First-principles data

| Compound | Space group | System | Method | Remark | Result |
|---|---|---|---|---|---|
| Ge$_{7}$Si$_{5}$Sn$_{2}$ | No. 1 | As$_{Ge}$ (site 2 of 7), 1/14 substitution | MACE-MPA-0 (machine-learned potential) | - | substitution energy -0.14 eV |
| HfN$_{6}$Zr$_{5}$ | No. 187 | - | PBEsol | - | density of states within about 0.4 eV of the Fermi level 0.251 states/eV per atom |
| AuIn$_{2}$ | No. 225 | Sr$_{In}$, 1/16 substitution | HSE06 | - | density of states within about 0.4 eV of the Fermi level 0.299 states/eV per atom |
| CdSe$_{2}$Zn | No. 160 | (11-20) surface plane, d$_{slab}$ = 6.2 Å | r2SCAN | - | electron affinity 3.86 eV |
| C$_{2}$Hf$_{3}$Sb | No. 194 | Va$_{Hf}^{×}$ (3-fold site), 48 atoms per supercell | HSE06 | - | density of states within about 0.4 eV of the Fermi level 0.269 states/eV per atom |
| Ir2BiO6 (11-20) | P-31m, #162 | t_film = 7.9 Å | r2SCAN | not the ground state | surface energy 1.38 J/m² |
| AgMnSe$_{2}$ | No. 160 | - | PET-OMat-S (machine-learned potential) | not the ground state; without LO-TO splitting | top optical phonon 222 cm⁻¹ |
| Al$_{3}$BaGa$_{2}$Sr$_{2}$ | No. 194 | Hg$_{Ga}$, 1/8 substitution | r2SCAN | - | lattice constant a 5.806 Å; lattice constant c 14.45 Å; mean distance from the doped site to its 3 nearest neighbours 2.807 Å; change in volume per atom 0.714 % |
| TiNb2Si6 | C222 | - | PBEsol | - | calculated band gap 0.00 eV |
| B2 RuTi | - | (110) surface plane, d$_{slab}$ = 6.5 Å | PET-OMAD-S (machine-learned potential) | - | surface energy 2.66 J/m² |
| F$_{6}$KU | No. 148 | (11-20) surface plane, d$_{slab}$ = 11.5 Å | PBEsol | - | net moment 0.12 μB per atom |
| Co$_{2}$IrTi$_{3}$ | No. 123 | - | PBEsol | - | elastic constant C13 183.1 GPa; elastic constant C33 259.6 GPa; elastic constant C44 71.39 GPa; largest spin moment on one atom 0.712 μB; Poisson's ratio (Hill average) 0.362; longitudinal speed of sound in a polycrystal 5.453 km/s |